Crystal; Functional; Remark; Result
hexagonal Tb(0001) deposited on orthorhombic CrSBr(001); r2SCAN+rVV10; this method failed a lab check: work of separation; work of separation 1.74 J/m²
bcc Na(110) deposited on orthorhombic Zn2SnO4(010) [spinel (110)]; r2SCAN+rVV10; this method failed a lab check: work of separation; work of separation 2.33 J/m²
β-NaN3(01-12) deposited on tetragonal HfO2(001); r2SCAN+rVV10; -; "work of separation 0.76 J/m²; shortest distance across 2.26 Å; interface dipole -2.08 eV"
Be(0001) bonded to zinc blende-structured BAs(110); r2SCAN+rVV10; this method failed its lab check; "work of separation 1.69 J/m²; work of adhesion (at most twice the metal's surface energy) 1.69 J/m²; contact angle 99 degrees"